Computed values

| formula | symmetry | system | method | remark | result |
|---|---|---|---|---|---|
| zinc-blende ZnS | #216 | (V_Zn + Ag_Zn) complex | HSE06 | Ag_Zn–v_Zn can rearrange into a lower defect | net spin moment (charge -1) 0 μB; net spin moment (charge -2) 1 μB; net spin moment (charge -3) 0 μB |
| monoclinic CuGaTeS | #9 | (010) face, outermost layer Cu, subsurface TeS | r2SCAN | - | tensile surface stress averaged over directions 0.3 N/m |
| orthorhombic Mg2CdS3 | #43 | S_Cd, in the growth regime where the defect forms most readily | r²SCAN with HSE06 band edges | - | formation energy with Fermi level in mid gap 2.16 eV |
| Co3Ga | Pmmn | (010) surface, ending in CoGa over 2 Co | r2SCAN | - | work function 4.39 eV |
| GaSb0.756P0.244 | F-43m | random alloy | r²SCAN+rVV10 | - | formation energy -0.24 eV/atom |
| cubic trimanganese silicide (Mn3Si) | #225 | Mn/Si site exchange, charge: 0 | r2SCAN | - | energy to exchange two nearby atoms 1.42 eV |
| zinc oxide (ZnO) | - | (Li_i + Mg_Zn) complex | HSE06 | shallow levels aren't counted | only stable charge 1 e |
| WCo3 | Pmmn | (001) surface, ending in 2 Co over Co | r2SCAN | - | tensile surface stress averaged over directions 2.1 N/m |
| orthorhombic AgGaTeS | #24 | (011) face, outermost layer Ag, subsurface Te, from the bulk band edges | HSE06 | - | electron affinity 4.03 eV |
| monoclinic indium niobate (InNbO4) | #12 | N_O, 4i site at (0.25, 0, 0.65) | r²SCAN with HSE06 band edges | - | zero phonon line (electron capture at charge 0) 3.40 eV; relaxation energy (electron capture at charge 0) 1.10 eV; mean phonon energy (electron capture at charge 0) 55 meV; lower bound on the Huang Rhys factor (electron capture at charge 0) 19.9; classical barrier to nonradiative capture (electron capture at charge 0) 1.21 eV; emission peak if radiative (electron capture at charge 0) 2.30 eV |
| orthorhombic strontium bismuth niobate (SrBi2Nb2O9) | #36 | Bi_Sr, in the growth regime where the defect forms most readily | r²SCAN with HSE06 band edges | further charges may be stable | formation energy with Fermi level in mid gap -1.00 eV |
| tetragonal Nb3Si | #82 | Sb as a dilute alloying solute | r2SCAN | it replaces Si; with a chemical potential of -1.97 eV for the replaced atom | heat of solution from its element -0.65 eV |
| orthorhombic LaPdSnGe | #63 | (131) face, outermost layer Pd, subsurface LaSn | r2SCAN | - | work function 3.91 eV |
| chromium aluminum carbide MAX phase | #194 | V as a dilute alloying solute | r2SCAN | it replaces Cr; with a chemical potential of -0.06 eV for the replaced atom | heat of solution from its element -0.87 eV |
| orthorhombic Ca3Zn4Si4 | #71 | (100) face, outermost layer Ca3Zn4Si4, subsurface Ca3Zn4Si4 | r2SCAN | - | surface energy 1.19 J/m2 |
| orthorhombic cesium peroxide (Cs2O2) | #71 | S_O, in the growth regime where the defect forms most readily | r²SCAN+rVV10 with HSE06 band edges | further charges may be stable | formation energy with Fermi level at valence band top (charge 0) 6.17 eV |
| LaAgO2 | P63/mmc | (10-11) surface, ending in half a plane of La over O | r2SCAN | - | filled surface states above valence top 0.24 eV; empty surface states below conduction bottom 0.32 eV; tensile surface stress averaged over directions 0.0 N/m |
| D024 TiPd3 | P63/mmc | dilute Cu solute | r2SCAN | it replaces Ti; with a chemical potential of -2.16 eV for the replaced atom | heat of solution from its element -0.57 eV |
| orthorhombic NiSnTe | #31 | (001) face, outermost layer Te, subsurface Sn | r2SCAN | - | work function 4.66 eV |
| Ca(N3)2 | Fddd | N vacancy, site 16g at 0.12 0.12 0.5 | HSE06 | - | transition level above valence band (+1/0) 3.71 eV; transition level below conduction band (+1/0) 1.06 eV |
| orthorhombic AgCuNi2F8 | #65 | - | r2SCAN | - | magnetic moment 0.17 μB/atom |
| Heusler Co2TiAl | Fm-3m | (110) surface, ending in Co2TiAl over Co2TiAl | r2SCAN | - | surface energy 2.54 J/m2 |
| wolframite-type zinc tungstate | - | N_O, 4g site at (0.24, 0.12, 0.6), under growth conditions most favorable to the defect | r²SCAN with HSE06 band edges | further charges may be stable | formation energy with Fermi level in mid gap 2.23 eV |
| monoclinic IGZO (InGaZnO4) | #10 | (F_i + W_In) complex, ordered alloy phase | PBE0 | F_i can rearrange into a lower defect | binding energy (positive if they attract) (W_In(+2) + F_i(-1) → W_In–F_i(+1)) 1.19 eV |